formula, space group, case, method, remark, result
Mn2Fe3, P4/mmm, "Cr substituting for Mn (site 1 of 2), 12.5% Cr", PBEsol, doubtful: the cell isn't fully relaxed, DOS within ~0.4 eV of EF 1.177 states/eV per atom; spin polarisation of the electronic states near the Fermi level -14.76 %; total spin magnetic moment of the cell 5.976 Bohr magnetons; maximum site-projected spin moment 1.989 Bohr magnetons
tetragonal ScRhCu2, "P4/mmm, tetragonal", "neutral Sc monovacancy, 32-atom host supercell", r²SCAN+SOC, -, DOS within ~0.4 eV of EF 0.265 states/eV per atom
tetragonal ScRu2P2, "I4/mmm, tetragonal", "neutral Ru monovacancy, 25-atom host supercell", optB86b-vdW, -, DOS within ~0.4 eV of EF 0.436 states/eV per atom
monoclinic ZrPd6Au2, "C2/m, monoclinic", "neutral Pd monovacancy (next to 4 Au, 5 Pd and 3 Zr), 36-atom host supercell", BEEF-vdW, -, DOS within ~0.4 eV of EF 0.552 states/eV per atom
monoclinic Ta2Nb4As3P3, "Cm, monoclinic", "O-for-P substitution (next to 5 Nb and 1 Ta), 1 out of 9", optB88-vdW, -, DOS within ~0.4 eV of EF 0.290 states/eV per atom
tetragonal SrCa2Zn2, "P4/mbm, tetragonal", -, LDA, -, DOS within ~0.4 eV of EF 0.806 states/eV per atom
cubic Nb3Cr, "Fm-3m, cubic", -, PBEsol, -, DOS within ~0.4 eV of EF 1.278 states/eV per atom
orthorhombic Mo3VS4Se4, "Imm2, orthorhombic", -, r²SCAN, -, DOS within ~0.4 eV of EF 0.292 states/eV per atom
hexagonal Mo4GaGeC2, "P-6m2, hexagonal", -, r²SCAN, -, DOS within ~0.4 eV of EF 0.547 states/eV per atom
monoclinic ScMn4Al8, "C2/m, monoclinic", "Tl-for-Al substitution (12-fold site), 1 out of 16", r²SCAN+SOC, -, DOS within ~0.4 eV of EF 0.589 states/eV per atom
monoclinic La2CuSi2, "C2/m, monoclinic", "Sb-for-Si substitution (3-fold site), 1 out of 12", PBEsol, -, DOS within ~0.4 eV of EF 0.615 states/eV per atom
tetragonal Sr2Ir2GaSi, "P4mm, tetragonal", "neutral Ir monovacancy, 24-atom host supercell", AM05, -, DOS within ~0.4 eV of EF 0.522 states/eV per atom
NbNi2Al5, C2/m, -, vdW-DF2, -, DOS within ~0.4 eV of EF 0.318 states/eV per atom
orthorhombic V3C, "Cmcm, orthorhombic", "S-for-C substitution, 1 out of 6", HSE06, -, DOS within ~0.4 eV of EF 0.322 states/eV per atom
MgSc2Au4Al, R-3m, "Sn substituting for Mg, 1 in 4", BEEF-vdW, -, DOS within ~0.4 eV of EF 0.451 states/eV per atom
tetragonal palladium(II) selenide, "P4_2/mmc, tetragonal", "As-for-Se substitution, As doping level: 12.5%", HSE06, -, DOS within ~0.4 eV of EF 0.158 states/eV per atom